DFT results

r²SCAN predicts that Ir12Ca2Si7 [No. 174] has a ⟨q_Bader⟩(Ca) of 1.41 e, a ⟨q_Bader⟩(Ir) of -1.08 e and a ⟨q_Bader⟩(Si) of 1.46 e.
r²SCAN gives Y2IrPtC [P4/mmm] a ⟨q_Bader⟩(Y) of 1.84 e, a ⟨q_Bader⟩(Ir) of -0.60 e, a ⟨q_Bader⟩(Pt) of -1.65 e and a ⟨q_Bader⟩(C) of -1.44 e.
r²SCAN predicts that WTi5 [No. 189] has a ⟨q_Bader⟩(Ti) of 0.60 e and a ⟨q_Bader⟩(W) of -3.01 e.
r²SCAN predicts that HfPdKF7 [No. 52] has a ⟨q_Bader⟩(K) of 0.92 e, a ⟨q_Bader⟩(Pd) of 1.37 e, a ⟨q_Bader⟩(Hf) of 2.91 e and a ⟨q_Bader⟩(F) of -0.74 e.
r²SCAN predicts that Pd2Ba3Ge4 [No. 12] has a ⟨q_Bader⟩(Ba) of 1.28 e, a ⟨q_Bader⟩(Pd) of -0.82 e and a ⟨q_Bader⟩(Ge) of -0.55 e.
r²SCAN+rVV10 predicts that AmAgFr2Cl6 [No. 225] has a ⟨q_Bader⟩(Fr) of 0.89 e, a ⟨q_Bader⟩(Ag) of 0.66 e, a ⟨q_Bader⟩(Am) of 1.96 e and a ⟨q_Bader⟩(Cl) of -0.73 e.
r²SCAN predicts that AlGa12Zn7 [No. 148] has a ⟨q_Bader⟩(Zn) of -0.07 e, a ⟨q_Bader⟩(Ga) of -0.05 e and a ⟨q_Bader⟩(Al) of 1.08 e.
r²SCAN predicts that Bi4Ti5 [No. 87] has a ⟨q_Bader⟩(Ti) of 0.96 e and a ⟨q_Bader⟩(Bi) of -1.20 e.
r²SCAN gives Ga2CuNi3 [No. 123] a ⟨q_Bader⟩(Ni) of -0.24 e, a ⟨q_Bader⟩(Cu) of 0.00 e and a ⟨q_Bader⟩(Ga) of 0.37 e.
r²SCAN+U gives TlMnF4·H2O [No. 15] a ⟨q_Bader⟩(Tl) of 0.91 e, a ⟨q_Bader⟩(Mn) of 2.03 e, a ⟨q_Bader⟩(O) of -1.24 e, a ⟨q_Bader⟩(H) of 0.64 e and a ⟨q_Bader⟩(F) of -0.74 e.
r²SCAN gives ordered YPd2Ga1.5Al0.5 [No. 115] a ⟨q_Bader⟩(Y) of 1.79 e, a ⟨q_Bader⟩(Pd) of -1.31 e, a ⟨q_Bader⟩(Ga) of 0.05 e and a ⟨q_Bader⟩(Al) of 1.52 e.
r²SCAN gives GaCu2Ca2 [No. 15] a ⟨q_Bader⟩(Ca) of 1.32 e, a ⟨q_Bader⟩(Cu) of -0.86 e and a ⟨q_Bader⟩(Ga) of -0.92 e.
r²SCAN+rVV10 gives ZrMn2Tl3Se6 [No. 12] a ⟨q_Bader⟩(Tl) of 0.55 e, a ⟨q_Bader⟩(Mn) of 1.19 e, a ⟨q_Bader⟩(Zr) of 2.05 e and a ⟨q_Bader⟩(Se) of -1.01 e.
r²SCAN predicts that Ti4AsTe5 [No. 12] has a ⟨q_Bader⟩(Ti) of 1.45 e, a ⟨q_Bader⟩(As) of -1.70 e and a ⟨q_Bader⟩(Te) of -0.82 e.
r²SCAN+rVV10 gives UPd3Cs2S6 [No. 69] a ⟨q_Bader⟩(Cs) of 0.83 e, a ⟨q_Bader⟩(Pd) of 0.28 e, a ⟨q_Bader⟩(U) of 2.07 e and a ⟨q_Bader⟩(S) of -0.76 e.
r²SCAN predicts that Au3Pd3Mg2 [No. 47] has a ⟨q_Bader⟩(Mg) of 1.63 e, a ⟨q_Bader⟩(Pd) of -0.47 e and a ⟨q_Bader⟩(Au) of -0.61 e.